Computed values

With PBEsol, we obtain for the Si solute atom at the (0001) surface of hexagonal ruthenium metal (P63/mmc) (substitutional Si on a top-layer Ru site at the bottom of the B-type step (close-packed, triangular microfacet), one every 8.1 Å along the step, unreconstructed stepped (01-19) surface with alternating A/B steps and terraces averaging 10.5 Å wide) (remark: converged only to about 0.04 eV) a change in the work function from the clean surface's of -0.01 eV.

With PBEsol, we obtain for the solute Si on the (100) surface of Cu (Fm-3m) (unreconstructed, with the step along [011], on the vicinal (9 -1 1) surface with terraces 11.4 Å wide, one Si per 7.6 Å of step, with Si in place of a top-layer Cu atom in the terrace's middle) (remark: converged only to about 0.04 eV) a change in the work function from the clean surface's of 0.03 eV.

Calculations on the Ru solute atom at the (110) surface of cubic molybdenum (Im-3m) (Ru embedded in the topmost layer at the base of the step, replacing one Mo, Ru–Ru spacing 8.1 Å along the step, steps running along [1-11] between 11.5 Å terraces on non-reconstructed vicinal (5 4 -1)) with PBEsol (remark: converged only to about 0.04 eV) yield a change in the work function from the clean surface's of 0.00 eV.

With PBEsol, we obtain for adsorbed atomic S on the (111) surface of Ni (Fm-3m) (unreconstructed, with the B step (close-packed, with a triangular microfacet), on the vicinal (332) surface with terraces 11.3 Å wide, one S per 7.3 Å of step, with S at the step, bonded to 1 Ni of the step's foot, 2 Ni of the step's edge and 2 Ni of the terrace) (remark: converged only to about 0.04 eV) a change in the work function from the clean surface's of 0.04 eV.